Simulation summary

Within HSE06, In2SMoO8 (No. 65) is found to have a computed band-gap energy of 1.80 eV.

Within PBEsol, AlB2-type CaSi2 (P6/mmm) (at 5 GPa) is found to have a D(E) averaged from about 0.2 eV below to about 0.2 eV above E_F of 0.478 states/eV per atom and a mean magnitude of the group velocity on the Fermi surface of 6.390 10⁵ m/s.

Ga5P2Sb3 (I-4m2) was studied in PET-MAD-S 1.6 (machine-learned potential), where its B_0 equals 58 GPa.

Co5NbTi4 (No. 123) was studied in r2SCAN+rVV10, where its magnetic moment per atom equals 0.55 μB per atom.

ZrHfS3Se (No. 8) was studied in r2SCAN+D3(BJ), where its volume per atom equals 23.3 Å^3/atom.

ZrTaNb2N4 (P4mm) was studied in PET-OMat-S (machine-learned potential) (remark: without LO-TO splitting), where its highest Γ-point phonon frequency equals 572 cm^-1.

Within LDA, TlCuGeS4 (No. 82) is found to have a hole conductivity effective mass (directional harmonic mean) of 0.267 m_e.

Within WC, PbOsTaLi (No. 216) (remark: doubtful) is found to have an effective mass of electrons of 0.47 m_e.

BaPbF6 (R-3) (+4.5% shear strain between [1-100] and [0001]) was studied in HSE06, where its computed band-gap energy equals 5.37 eV.

Within WC, Y3GeTe2 (No. 164) is found to have a heat of formation of -1.36 eV atom⁻¹.

Within PET-OMat-S (machine-learned potential), VNb2TaC4 (No. 156) is found to have a heat of formation of -0.14 eV atom⁻¹.

Zn6AgBa (No. 123) was studied in HSE06, where its volume per atom equals 21.5 Å^3/atom.

Within r2SCAN+rVV10, Al3CuIr2Y3 (No. 189) is found to have a D(E) averaged from about 0.2 eV below to about 0.2 eV above E_F of 0.478 states/eV per atom.

Within PBEsol, HgSiTe (No. 31) is found to have a heat of formation of 0.14 eV atom⁻¹.

PbSn2Si (No. 5) was studied in PBEsol, where its average Pb-site bond length (4 nearest neighbors) equals 2.842 angstrom.

Within PBEsol, GeSi3C4 (No. 115) is found to have a computed direct gap E_g,dir of 1.387 eV.